Simulation summary

Compound & Space group & Theory & Remark & Electron effective mass m* [m0] \\
\hline
MgHg2ZnTe4 & R3m & DFT-r2SCAN & - & 0.04 \\
trigonal Ge$_{3}$S$_{2}$Te & P$\bar{3}$m1 & DFT-r2SCAN & doubtful: the gap is so narrow that the bands may be inverted & 0.08 \\
rhombohedral K$_{2}$BaMoWO$_{8}$ & R3m & TPSS & doubtful & 4.76 \\
HgMg2S2Se & R3m & DFT (LDA) & - & 0.09 \\
monoclinic SiGeS$_{4}$ & P2$_{1}$ & DFT (LDA) & - & 0.79 \\
monoclinic InGa$_{2}$SbAs$_{2}$ & Cm & DFT-HSE06 & - & 0.04 \\
AlFBrI & R3m & rVV10 & doubtful & 0.16 \\
tetragonal Na$_{2}$RuO$_{2}$Cl$_{4}$ & I4/mmm & TASK & doubtful & 2.99 \\